When B2 W₀.₅Mo₀.₅ ((001) in-plane biaxial strain of +2%) is calculated with r²SCAN, the softest optical mode frequency at q = 0 (negative if unstable) is 173.5 1/cm.
We ran HSE on CdCN₂ [R-3m] ((0001) in-plane biaxial strain of -1.6%) and found that its CBM effective mass is 0.66 mₑ.
When ordered PbCd₀.₅Hg₀.₅Se₂ [I-42m] is calculated with DFT-LDA, the ΔEf is -0.28 eV atom⁻¹.
We ran HSE on Rh₆NiPt [Cmmm] (remark: doubtful) and found that its ΔEf is -0.07 eV atom⁻¹.
When SnSTe [P2/m] is calculated with DFT-LDA, the ΔEf is -0.27 eV atom⁻¹.
When Pb8S5Se3 [C2/m] (C2/m order with 38% unlike pairs) is calculated with GGA-PBEsol, the volume per atom is 26.7 Å³/atom.
We ran HSE on TaVO₄ [Pmc2₁] (remark: doubtful) and found that its calculated band gap is 2.81 eV.
We ran GGA-PBEsol on Ga2TaSbO8 [Cmmm] (at 12 GPa) and found that its calculated band gap is 1.78 eV.
When Sc₅Sb₄O [Immm] is calculated with MACE-MPA-0 (machine-learned potential) (remark: without LO-TO splitting), the top zone-centre optical mode is 260 1/cm.
When CdCrSi₄O₁₀ [P4/ncc] is calculated with HSE, the G_Hill is 38.16 GPa, the VRH-averaged elastic modulus E is 103.0 GPa, the c11 is 221.4 GPa, the c12 is 99.34 GPa, the c13 is 69.72 GPa and the c33 is 139.8 GPa.
We ran GGA-PBEsol on TaMo₂W₃Al₂ [C2] ((001) in-plane biaxial strain of -0.5%) and found that its DOS near EF (about ±0.2 eV) is 0.298 states/eV per atom, its strain-induced change in total energy is 1.415 meV atom⁻¹ and its mean in-plane stress σ∥ (positive = tensile) is -2.769 GPa.
When ordered In₀.₅Al₀.₅As₀.₅Sb₀.₅ [P4/mmm] (lattice fixed to that of InGaAsSb) is calculated with OFR2, the DOS near EF (about ±0.2 eV) is 0.576 states/eV per atom and the average Fermi velocity is 6.799 10⁵ m/s.
When SrSbS₄ [P-1] ((001) in-plane biaxial strain of +3%) is calculated with GGA-PBEsol (remark: doubtful), the hole effective mass mh* harmonically averaged over directions is 0.737 mₑ.
When ordered GeSe₀.₇₅Te₀.₂₅ [Pm] is calculated with optPBE-vdW, the ΔEf is -0.20 eV atom⁻¹.
We ran DFT-LDA on Li₂CdSiS₂Se₂ [Fmm2] (remark: doubtful: it includes the strain energy of another functional's geometry) and found that its ΔEf is -0.92 eV atom⁻¹.
We ran r²SCAN on HfZr₂Pd₄As₄ [Pm] (uniaxially strained by +2.25% along [001]) and found that its volume per atom is 18.3 Å³/atom.